## GaSb with 20% GaAs, doped with 10^18.2 cm⁻³ Zn, grown at 450 °C with anion share 0.3
VASP (PBEsol with hybrid band edges) results
log10 of the free hole concentration p in cm⁻³: 18.20
log10(compensating charge concentration [cm^-3]): 12.75
thermodynamic supersaturation: -0.466 eV

## SnSe with Na impurities at 10^18.1 cm⁻³, grown at 200 °C under conditions corresponding to 1 on a scale from anion-poor (0) to anion-rich (1)
HSE (33% exact exchange) defect energies in mass action results
log10 of the free hole concentration p in cm⁻³: 18.10
thermodynamic supersaturation: 0.00504 eV